Simulation summary

| formula | symmetry | system | theory | minimum Ti–N distance at maximum stress among atoms that are neighbors in the unstrained crystal [Å] | largest separation of initially neighbouring titanium and nitrogen atoms at the highest stress reached [Å] |
|---|---|---|---|---|---|
| Ti2N | P42/mnm, tetragonal | anti-rutile-type structure, in tension along [001], other stresses relaxed | DFT-r2SCAN | 1.92 | 2.37 |